Computed values

## W4ZnGeC2 (P-6m2)
rSCAN results
volume per atom: 13.2 Å3/atom

## LaNi2PC (No. 63)
r2SCAN results
volume per atom: 14.1 Å3/atom

## CuGaTe2 (No. 166)
PBEsol results
volume per atom: 21.8 Å3/atom

## Cr2MoFe (No. 225)
r2SCAN-L results
remark: not the ground state
volume per atom: 12.5 Å3/atom